DFT results

With PBEsol (partly with r²SCAN force constants) + T-matrix and Boltzmann transport, we obtain for an interstitial Pd atom in diamond cubic elemental silicon [#227] (zero net charge) (remark: the same calculation in r2SCAN missed its lab check; rough, as an atom is too loosely held to be harmonic) a defect concentration for a 10% reduction in lattice thermal conductivity at 300 K of 2.9e+18 cm^-3 and a defect concentration for a 50% reduction in lattice thermal conductivity at 300 K of 5.4e+19 cm^-3.
With ωB97X-D3(BJ), we obtain for the first-order saddle point of the gas-phase OAT reaction RhH(CO)3 + N2O -> RhH(O)(CO)3 + N2 (on the singlet surface) a length of the breaking N–O bond of 1.68 angstrom, a bond order (Mayer) of the N–O bond undergoing cleavage of 0.49, an incipient Rh–O bond distance of 2.19 angstrom and a Mayer bond order of the developing rhodium–oxygen bond of 0.55.
With transition-state theory with Eckart tunneling on PW6B95-D3(BJ)//ωB97X-D3(BJ), we obtain for the gas-phase proton-transfer reaction Hf(CH3O)(NH2)3 + NH3 → Hf(NH2)4 + CH3OH (remark: the same calculation in ωB97M-V missed its lab check on rates) a decadic logarithm of the reaction rate constant in cm³ per molecule per second at 100 °C in the high-pressure limit of -20.6, a decadic logarithm of the reaction rate constant in cm³ per molecule per second at 200 °C in the high-pressure limit of -19.0, a decadic logarithm of the reaction rate constant in cm³ per molecule per second at 300 °C in the high-pressure limit of -18.0 and a decadic logarithm of the reaction rate constant in cm³ per molecule per second at 400 °C in the high-pressure limit of -17.2.
With LDA, we obtain for rock salt-type ZnO:Li,B (8.33% Li, 8.33% B, relative to all cations) (stress-free, Zn40Li4B4O48 SQS supercell, one configuration) (remark: the same calculation in r2SCAN+rVV10 missed its lab check) an energy above the wurtzite phase of 187.2 meV per formula unit.
With rev-vdW-DF2, we obtain for Ru(cyclo[C(CH2CH2)CHCHCHCH])(EtCp) adsorbed on Al/Ru-terminated RuAl(110) (remark: this method missed its lab check; an adsorbate's ring lies on the surface, and has nearly left its metal) a formation energy w.r.t. Ru(s) + CH4(g) + H2(g) of 12.03 eV.
With r²SCAN+rVV10, we obtain for single Pb atom on free-standing ML 1H-MoS2 with a pair of nearest-neighbour vacant S columns (remark: this method missed its lab check) an Eb at the lowest-energy site, relative to the free atom (positive = bound) of 3.51 eV, an energy at the penetration transition state, referenced to the free atom of -0.10 eV, a lowest-energy-site energy with respect to bulk lead of -0.41 eV, a formation energy of the pass-through transition state, referenced to bulk Pb of 3.00 eV, a ΔE_min (ref. adatom on pristine sheet) of -2.39 eV and a transition-state energy for passing through the sheet, relative to an adatom on the pristine sheet of 1.02 eV.
Calculations on polar orthorhombic (Pca21) Hf0.5Zr0.5O2 with Ga on 6.25% of the cation sites and P on 6.25% of the cation sites (stress-free, one quasi-random Hf14Zr14Ga2P2O64 cell, single domain, axis 1 the long one and 3 along the polarization as counted from fluorite) with PBEsol (remark: not checked against measurements) yield a piezoelectric modulus d31 of -3.6 pm/V, a piezoelectric modulus d32 of -3.4 pm/V, a piezoelectric modulus d15 of -1.8 pm/V and a piezoelectric modulus d24 of 10.3 pm/V.
With HSE06, we obtain for the Al-Y pair (Al_Zr–Y_Zr) in hafnium zirconate [#7] (polar orthorhombic phase, Hf and Zr in alternate (001) planes, charge -1, spin 1/2, about C1 symmetry, nucleus: Zr with 7 O at 2.06 to 2.25 Å, 3.6 Å from the atom with the most spin) (remark: this charge is never the stable one; the isotropic part is numerically unsure by about 3 MHz; the isotropic part lacks core polarization) an a_iso(⁹¹Zr) of 4.60 MHz.